Calculated properties

PET-MAD-S 1.6 (machine-learned potential) predicts that AlInZr2 (space group P4/mmm) has a V/N of 20.6 Å³/atom. rVV10 predicts that Ga4TeS3 (space group P3m1) (under biaxial strain of -0.75% in the (0001) plane) has a V/N of 24.4 Å³/atom.